DFT results

r²SCAN on HSE06 geometries gives a complex of an aluminum-site vacancy and hydrogen at an interstitial site ($\mathrm{V_{Al}}$–$\mathrm{H_{i}}$) in wurtzite AlN (charge +1, spin 3/2, about Cs symmetry, nucleus: N with 4 Al at 1.89 Å, 2.88 Å from the atom with the most spin, mean of 2 alike) (remark: a state with opposed spins is lower; the ground state is unsure; in a test radical the isotropic part was over 25% off the all-electron value) an isotropic ¹⁴N hyperfine coupling a of 1.57 MHz and an axial ¹⁴N hyperfine coupling b (A∥ = a + 2b) of 0.98 MHz.

DD-PBE0 on HSE06 geometries predicts that a complex of a substitutional boron impurity at the gallium site and a gallium-site vacancy ($\mathrm{B_{Ga}}$–$\mathrm{V_{Ga}}$) in alpha-GaN (charge -2, spin 1/2, about C1 symmetry, nucleus: N with 1 B at 1.60 Å and 2 Ga at 1.99 to 2.00 Å, with the most spin) has an isotropic ¹⁴N hyperfine coupling a of 34.1 MHz, an axial ¹⁴N hyperfine coupling b (A∥ = a + 2b) of 38.8 MHz, a quadrupole coupling eQVzz/h of ¹⁴N of 3.54 MHz and a net spin on the atom (in its Voronoi cell) of 0.826 electrons.

PBEsol on HSE06 geometries gives interstitial Ta in beta-Si3N4 in P63/m (charge +3, spin 1, about S6 symmetry, nucleus: N with 3 Si at 1.78 to 1.80 Å and 1 Ta at 2.34 Å, 2.34 Å from the atom with the most spin, mean of 6 alike) an isotropic ¹⁴N hyperfine coupling a of -0.73 MHz, an axial ¹⁴N hyperfine coupling b (A∥ = a + 2b) of -0.31 MHz, a quadrupole coupling eQVzz/h of ¹⁴N of -0.83 MHz and a net spin on the atom (in its Voronoi cell) of 0.032 electrons.

DD-PBE0 on HSE06 geometries predicts that a silicon-site vacancy ($\mathrm{V_{Si}}$) in Si$_2$N$_2$O in Cmc2$_1$ (charge -3, spin 1/2, about C1 symmetry, nucleus: N with 2 Si at 1.65 to 1.67 Å, with the most spin) has an isotropic ¹⁴N hyperfine coupling a of 42.8 MHz, an axial ¹⁴N hyperfine coupling b (A∥ = a + 2b) of 35.2 MHz, a quadrupole coupling eQVzz/h of ¹⁴N of 4.87 MHz and a net spin on the atom (in its Voronoi cell) of 0.733 electrons.